Ta5N6 [P6_3/mcm, no. 193], O_i center, lowest-energy site, O coordinated by 3 Ta and 4 N | r²SCAN (remark: the real crystal is probably full of vacancies, unlike this ideal one) | nearest O–Ta separation: 1.99 angstrom | nearest O–N separation: 2.13 angstrom | separation of the oxygen atom from the closest ideal O-neighboring nitrogen lattice site: 1.74 angstrom